Simulation summary

According to r2SCAN, FePd6Bi (P4/mmm, no. 123) has a bulk modulus B of 160 GPa.

At the r2SCAN level, NaCuO (I4/mmm, no. 139) shows a bulk modulus B of 52 GPa.

According to r2SCAN, Sc5As4Te (R-3m, no. 166) has a bulk modulus B of 86 GPa.

According to r2SCAN, Hf20Si12B (P2/m, no. 10) has a bulk modulus B of 151 GPa.

At the r2SCAN level, CuHg2AlS4 (I-4) shows a bulk modulus B of 71 GPa.

According to r2SCAN, Mn8Al (Fmmm, no. 69) has a bulk modulus B of 82 GPa.

According to r2SCAN, α-LiFeO2-type lithium indium oxide has a bulk modulus B of 108 GPa.

According to r2SCAN, Ni7AlAs2 (I4/mmm) has a bulk modulus B of 181 GPa.

According to r2SCAN, Li4Ca(BO3)2 (Pnnm, no. 58) has a bulk modulus B of 86 GPa.

According to r²SCAN+rVV10, Na3AlTe3 (P21/c, no. 14) has a bulk modulus B of 19 GPa.

According to r2SCAN, Sc3Ni3Ga (Cmcm, no. 63) has a bulk modulus B of 114 GPa.

At the r2SCAN level, FeCo4Ga (C2/m, no. 12) shows a bulk modulus B of 181 GPa.

According to r²SCAN+U, La3VO6 (Cmc21, no. 36) has a bulk modulus B of 120 GPa.

At the r²SCAN+U level, Ni4O(PO4)2 (P21/c, no. 14) shows a bulk modulus B of 142 GPa.

At the r2SCAN level, Hf2Mn3Ni (R-3m, no. 166) shows a bulk modulus B of 112 GPa.

According to r2SCAN, Sc2Fe (I4/mmm, no. 139) has a bulk modulus B of 70 GPa.